Simulation summary

formula; system; functional; remark; shortest bond length W-W [Å]; longest bond length W-W [Å]; bond length W-N (to the adsorbate) [Å]
clean W(110) surface; "surface W atom (bonded to 10 W, and to N of the adsorbate; level with the adsorbate-free surface's top heavy atom; one of 3 alike) beside the adsorbed product of the step NMe2* → NMe* + CH3* (earlier: NMe2 is adsorbed alone), areal coverage of 0.88 per square nanometer"; r2SCAN+rVV10; the product may have lower forms; 2.71; 3.16; 2.11